Task: estimate the r²SCAN result for a neutral C-on-N antisite in Hf2CN [P-3m1] (36-atom cell).
Answer: average outward displacement of the defect's nearest neighbors -0.006 angstrom and largest atomic shift in the host crystal 0.028 angstrom

Q: What does PBEsol give for a neutral As vacancy in In3AsSb2 [I-4m2] (30-atom cell)?
A: The average outward displacement of the defect's nearest neighbors is -0.279 angstrom and the largest atomic shift in the host crystal is 0.312 angstrom.

Task: estimate the PBEsol result for a neutral vacancy on the O sublattice (3-fold site) in InAlO3 [P63/mmc] (30-atom cell).
Answer: average outward displacement of the defect's nearest neighbors 0.005 angstrom and largest atomic shift in the host crystal 0.041 angstrom

Task: estimate the PBEsol result for a neutral Co-on-Mo antisite defect in TaMoCo3Ni3 [Amm2] (32-atom cell).
Answer: average outward displacement of the defect's nearest neighbors -0.019 angstrom and largest atomic shift in the host crystal 0.028 angstrom

Task: estimate the PBEsol result for a neutral In-on-Ga antisite defect (site 2 of 2) in In4Ga3As7 [P1] (28-atom cell).
Answer: average outward displacement of the defect's nearest neighbors 0.127 angstrom and largest atomic shift in the host crystal 0.133 angstrom

Q: What does PBE give for a neutral vacancy on the N sublattice (site 1 of 4) in Sc4AlInN6 [Cmmm] (24-atom cell)?
A: The average outward displacement of the defect's nearest neighbors is 0.041 angstrom and the largest atomic shift in the host crystal is 0.277 angstrom.

Q: What does PBEsol give for a neutral Ga-on-In antisite defect in In2GaAlO6 [P-6m2] (30-atom cell)?
A: The average outward displacement of the defect's nearest neighbors is -0.132 angstrom and the largest atomic shift in the host crystal is 0.134 angstrom.

Task: estimate the PBE result for a neutral vacancy on the Mo sublattice in NbMoCN [P3m1] (36-atom cell).
Answer: average outward displacement of the defect's nearest neighbors 0.113 angstrom and largest atomic shift in the host crystal 0.143 angstrom

Task: estimate the PBE result for a neutral Pb vacancy (site 3 of 3) in Pb3Ti2SnO9 [Pm] (30-atom cell).
Answer: average outward displacement of the defect's nearest neighbors 0.218 angstrom and largest atomic shift in the host crystal 0.551 angstrom

Q: What does PBEsol give for a neutral La vacancy in LaAlO3 [Imma] (40-atom cell)?
A: The average outward displacement of the defect's nearest neighbors is 0.096 angstrom and the largest atomic shift in the host crystal is 0.259 angstrom.

Q: What does PBEsol give for a neutral Pd vacancy (site 3 of 3) in PtPd5Si3 [Cm] (27-atom cell)?
A: The average outward displacement of the defect's nearest neighbors is 0.000 angstrom and the largest atomic shift in the host crystal is 0.181 angstrom.

Q: What does PBE give for a neutral Ga-on-P antisite defect (next to 1 Al and 3 Ga) in InGaAlP3 [P3m1] (24-atom cell)?
A: The average outward displacement of the defect's nearest neighbors is 0.095 angstrom and the largest atomic shift in the host crystal is 0.145 angstrom.